formula	space group	case	functional	remark	net spin moment [μB per atom]
trigonal Mn-Fe-Co compound MnFeCo	P3m1	+0.8% uniaxial strain along [11-20]	vdW-DF-cx	-	0.07
orthorhombic MoTeO4	Cmmm	-	WC	-	0.33
TlFePO4	C2/c	-	PBE+U	-	0.00
monoclinic bismuth chromium oxide Bi2Cr4O11	C2/m	-	PBE+U	-	0.47
trigonal W3VS7Se	P3m1	+1% biaxial strain in the (0001) plane	PBE+D3(BJ)	-	0.06
tetragonal Mn-Fe-Pd-Ni compound MnFePd3Ni3	P-4m2	-	PBE	-	1.21
BaCuF4	Cmc21	+3% biaxial strain in the (001) plane, other dimensions held	PBE	-	0.17
monoclinic sodium vanadium aluminum oxide Na2VAlO4	C2/m	spins alternating (110) planes	HSE03	-	0.00
InVTe4	P21/m	spins ferromagnetic	LAK	-	0.24
Co5Ni2SiGe3	P-6m2	at 6 GPa	PBEsol	-	0.17
rhombohedral lithium iron nickel oxide Li4Fe3NiO8	R-3m	-	PBEsol	doubtful	0.32
orthorhombic iron oxyfluoride	Pmn21	-2.4% biaxial strain in the (001) plane	r2SCAN	-	0.00
tetragonal magnesium cobalt fluoride MgCo2F8	I422	-	PBE+U	-	0.00
orthorhombic magnesium cobalt oxide MgCoO2	Pmn21	-	PBE+U	not the ground state	0.75
Ti4CoNiCu2	P4mm	+3.6% biaxial strain in the (110) plane, other dimensions held	r2SCAN	-	0.17
cubic gadolinium aluminum carbide Gd3AlC	Pm-3m	-	LDA	-	4.25